Compound, Space group, Method, Remark, Calculated onset above band gap [eV], Onset of direct absorption at 10 per μm [eV], Direct absorption at 589 nm [per μm], Efficiency of an ideal solar cell 0.5 μm thick by direct absorption [%]
Ba2CaIn2O6, I4/mmm, r2SCAN shifted to the HSE06 gap, -, 0.89, 5.29, 0.00, 2.0
CaLa2Te4, "P2/m, No. 10", r2SCAN+rVV10 shifted to the HSE06 gap, -, 0.76, 2.39, 0.85, 13.6
In3NpF7, "Cm, No. 8", r2SCAN shifted to the HSE06 gap, -, 0.05, 4.34, 0.00, 8.7
Ag2NpO2(PO4)2, C2/m, r2SCAN shifted to the HSE06 gap, -, 0.61, 3.46, 0.00, 4.2
ZnO (zinc(II) oxide), "Pnma, No. 62", r2SCAN shifted to the HSE06 gap, -, 0.02, 3.34, 0.00, 10.5
BaAcNpN4, "I4mm, No. 107", r2SCAN shifted to the HSE06 gap + SOC, -, 0.13, 1.72, 13, 28.1
MgMn6Nb4O18, "P3, No. 143", r2SCAN+U shifted to the HSE06 gap, -, 0.37, 2.71, 0.19, 21.6
RbNi(SeO4)2, "R-3, No. 148", r2SCAN+U shifted to the HSE06 gap, -, 0.09, 2.60, 0.00, 13.2
Sm2FeN3, Immm, r2SCAN shifted to the HSE06 gap, 4f levels left out, 0.09, 1.52, 35, 31.0
Tl3LaPu2Te6, C2/m, r2SCAN+rVV10 shifted to the HSE06 gap, -, 0.28, 2.70, 4.3, 24.2
SrRhIrP2, "P3221, No. 154", r2SCAN shifted to the HSE06 gap, -, 0.02, 0.82, 67, 19.5
InCr3Se3, "P63/m, No. 176", r2SCAN shifted to the HSE06 gap, -, 0.04, 1.72, 21, 31.7
BaPuS3, "Pnma, No. 62", r2SCAN+rVV10 shifted to the HSE06 gap, -, 0.28, 2.09, 12, 22.3
Rb3VTe2Se2, "Fmm2, No. 42", r2SCAN+rVV10 shifted to the HSE06 gap, -, 0.03, 2.14, 8.7, 27.4
CeOI2, R3m, r2SCAN+rVV10 shifted to the HSE06 gap, -, 0.06, 1.15, 34, 29.1
Ba2HgTeO6, "C2/m, No. 12", r2SCAN shifted to the HSE06 gap, -, 0.66, 3.23, 0.00, 6.2
ordered Hg0.25Cd0.75Se, "Pmn21, No. 31", r2SCAN+rVV10 shifted to the HSE06 gap, -, 0.04, 2.63, 7.3, 31.7
Al2TeSe4, "I4/m, No. 87", r2SCAN+rVV10 shifted to the HSE06 gap, -, 0.39, 2.78, 0.00, 9.0
C8H20Br4N2Pb, "P21/c, No. 14", r2SCAN shifted to the HSE06 gap + SOC, -, 0.00, 3.51, 0.00, 11.1
BaBi2Se4, "Cmcm, No. 63", r2SCAN shifted to the HSE06 gap + SOC, -, 0.21, 1.49, 34, 10.8
C24H20CdN10O6, "P-1, No. 2", r2SCAN+rVV10 shifted to the HSE06 gap, -, 0.29, 3.19, 0.00, 3.4
HgMoCl6, "P-1, No. 2", r2SCAN+U+rVV10 shifted to the HSE06 gap, -, 0.04, 2.79, 1.1, 22.0
BaAs, "C2/m, No. 12", r2SCAN+rVV10 shifted to the HSE06 gap, -, 0.37, 1.51, 15, 9.8
ordered KBa0.5Ca0.5Sb, "Pmc21, No. 26", r2SCAN+rVV10 shifted to the HSE06 gap, -, 0.08, 2.36, 4.2, 24.8
Bi5CuS8, "C2, No. 5", r2SCAN shifted to the HSE06 gap, -, 0.78, 2.13, 8.9, 13.3
AgMn2InSe4, "I-42m, No. 121", r2SCAN+rVV10 shifted to the HSE06 gap, -, 0.07, 2.98, 0.00, 17.5
RbGaPo2, I4/mcm, r2SCAN shifted to the HSE06 gap + SOC, -, 1.05, 1.71, 34, 4.7
Rb3VTe2S2, "Fmm2, No. 42", r2SCAN+rVV10 shifted to the HSE06 gap, -, 0.02, 2.33, 7.0, 27.1
NaCr2RhO8, "C2/m, No. 12", r2SCAN shifted to the HSE06 gap, -, 0.21, 2.41, 0.00, 14.3
Rb3YPu2O9, "P3m1, No. 156", r2SCAN shifted to the HSE06 gap, -, 0.35, 2.86, 0.00, 5.8
RuAsP, P2/m, r2SCAN shifted to the HSE06 gap, -, 0.86, 1.99, 19, 9.6
K2Cu2ThTe4, "C2/m, No. 12", r2SCAN+rVV10 shifted to the HSE06 gap, -, 0.67, 2.53, 2.7, 15.8